With PW91, we obtain for LaYLuScO6 (R3) a calculated minimum direct band gap of 4.062 eV.

Calculations on monoclinic silica (SiO₂) (Cc) (-3.6% uniaxial strain along [010]) with r2SCAN yield a m_e* of 0.54 m_0. As measured, SiO2 (amorphous) has an electron mass of 0.5 m_e (film, tunnelling effective mass, thermally grown thin oxide, Fowler-Nordheim tunnelling).

With SCAN, we obtain for monoclinic ordered WReSe₃.₅Te₀.₅ (Pm) (remark: doubtful: it includes the strain energy of another functional's geometry) a formation energy per atom of -0.2 eV per atom.

With PBE, we obtain for hexagonal Cd₂ZnTe₃ (P6₃mc) an E − E(P3m1 order, 33% unlike pairs) of 0.040 meV/atom.